Simulation summary

[PBEsol] HgZn2S2Te in P3m1: elastic stiffness coefficient c44 = 19.50 GPa, Voigt-Reuss-Hill Poisson ratio ν_VRH = 0.337, longitudinal acoustic velocity (polycrystalline average) = 3.849 km/s, S-wave velocity of the polycrystalline material = 1.910 km/s, elastic Debye temperature θ_D = 221.0 K
[PET-OMat-S (machine-learned potential)] ZrPtSi₂ in R3̄m: elastic stiffness coefficient c44 = 60.05 GPa, Voigt-Reuss-Hill Poisson ratio ν_VRH = 0.338, longitudinal acoustic velocity (polycrystalline average) = 5.010 km/s, S-wave velocity of the polycrystalline material = 2.481 km/s, elastic Debye temperature θ_D = 324.4 K
[MACE-MPA-0 (machine-learned potential)] SrPdCu₂ in R3̄m: elastic stiffness coefficient c44 = 12.66 GPa, Voigt-Reuss-Hill Poisson ratio ν_VRH = 0.333, longitudinal acoustic velocity (polycrystalline average) = 3.634 km/s, S-wave velocity of the polycrystalline material = 1.820 km/s, elastic Debye temperature θ_D = 219.3 K
[PBEsol] CsK₂YNb₂O₈ in P3̄m1: elastic stiffness coefficient c44 = 20.04 GPa, highest phonon frequency at q = 0 for the cell used in the calculation = 878.6 cm⁻¹, Voigt-Reuss-Hill Poisson ratio ν_VRH = 0.249, longitudinal acoustic velocity (polycrystalline average) = 4.446 km/s, S-wave velocity of the polycrystalline material = 2.571 km/s, elastic Debye temperature θ_D = 323.1 K
[MACE-MPA-0 (machine-learned potential)] AuRhO2 in P63/mmc: elastic stiffness coefficient c44 = 38.82 GPa, Voigt-Reuss-Hill Poisson ratio ν_VRH = 0.356, longitudinal acoustic velocity (polycrystalline average) = 4.376 km/s, S-wave velocity of the polycrystalline material = 2.070 km/s, elastic Debye temperature θ_D = 294.2 K
[PBEsol] ordered InP₀.₈Sb₀.₂ in R3m: elastic stiffness coefficient c44 = 24.15 GPa, Voigt-Reuss-Hill Poisson ratio ν_VRH = 0.302, hardness (Vickers, empirical estimate) = 4.115 GPa, longitudinal acoustic velocity (polycrystalline average) = 4.373 km/s, S-wave velocity of the polycrystalline material = 2.329 km/s, elastic Debye temperature θ_D = 257.9 K
[LDA] PtN₂O₂ in R3̄m (remark: doubtful: it relaxed to a cell whose proportions differ from the given one's by over 8%): elastic stiffness coefficient c44 = -0.82 GPa
[PET-OMat-S (machine-learned potential)] LaPdTe in P6̄m2: elastic stiffness coefficient c44 = 35.79 GPa, Voigt-Reuss-Hill Poisson ratio ν_VRH = 0.313, longitudinal acoustic velocity (polycrystalline average) = 3.863 km/s, S-wave velocity of the polycrystalline material = 2.014 km/s, elastic Debye temperature θ_D = 227.5 K
[PBEsol] Ba₂P in Fm3̄m: elastic stiffness coefficient c44 = 6.72 GPa, Voigt-Reuss-Hill Poisson ratio ν_VRH = 0.348, longitudinal acoustic velocity (polycrystalline average) = 3.173 km/s, S-wave velocity of the polycrystalline material = 1.530 km/s, elastic Debye temperature θ_D = 155.3 K
[PET-OMat-S (machine-learned potential)] ordered Mg₀.₂Cd₀.₆Zn₀.₂Te in R3m: elastic stiffness coefficient c44 = 11.59 GPa, Voigt-Reuss-Hill Poisson ratio ν_VRH = 0.331, longitudinal acoustic velocity (polycrystalline average) = 3.222 km/s, S-wave velocity of the polycrystalline material = 1.618 km/s, elastic Debye temperature θ_D = 165.8 K
[PET-OMat-S (machine-learned potential)] TaAgCo₂ in P4/mmm: elastic stiffness coefficient c44 = 77.30 GPa, Voigt-Reuss-Hill Poisson ratio ν_VRH = 0.332, longitudinal acoustic velocity (polycrystalline average) = 4.517 km/s, S-wave velocity of the polycrystalline material = 2.266 km/s, elastic Debye temperature θ_D = 313.0 K
[MACE-MPA-0 (machine-learned potential)] Mg₂Pd₃Zn in P4/mmm (remark: doubtful: it relaxed to a cell whose proportions differ from the given one's by over 8%): elastic stiffness coefficient c44 = 61.88 GPa, Voigt-Reuss-Hill Poisson ratio ν_VRH = 0.347, longitudinal acoustic velocity (polycrystalline average) = 4.293 km/s, S-wave velocity of the polycrystalline material = 2.078 km/s, elastic Debye temperature θ_D = 278.9 K